| Compound | Space group | Case | Theory | Work function [eV] |
|---|---|---|---|---|
| CaPtP | P-6m2 | (11-20) surface, 4.0 Å film | HISS | 4.32 |